Calculated properties

formula, symmetry, functional, average volume per atom [Å³/atom]
monoclinic Sc2TcO5, C2/m, DFT-r2SCAN, 12